Calculated properties

We ran DFT (r2SCAN) on an H atom (neighbours Zn at 1.72 Å (which has 3 O), In at 1.91 Å (5 O); nearest O at 2.80 and 2.87 Å) at an O vacancy holding one H (charge -1; as H on metal; the missing O was bonded to 2 In and 2 Zn; nearest metals Zn at 1.9 Å, In at 2.0 Å, In at 2.5 Å, Zn at 2.8 Å and In at 3.5 Å) in non-crystalline InGaZnO<sub>4</sub> formed by cooling at 270 kelvin per picosecond (remark: such values missed their lab check, which had only other elements; a learned potential made the glass; metals trap two of the electrons, and in HSE06 such forms are almost never as stable as charge +1; includes a lasting rearrangement of the glass) and found that its nuclear quadrupole coupling constant C_Q of ²H is 0.042 MHz and its asymmetry η<sub>Q</sub> of the quadrupole coupling tensor is 0.73.